Computed values

Q: What does r²SCAN+rVV10 give for the band of the umbrella of CH3 bonded to Si (3 modes per cell) at the reacting site after the step O-H* + SiMe3(OEt) → O-SiMe3* + EtOH on amorphous SiO$_2$ slab bearing 4.1 OH per square nanometer of surface (1.5 nm² cell) (remark: such values missed their lab check in r2SCAN+rVV10; one small patch, and a learned potential made the glass; the product may have lower forms)?
A: The harmonic wavenumber of the band's lowest mode is 1271 cm-1 and the harmonic wavenumber of the band's highest mode is 1279 cm-1.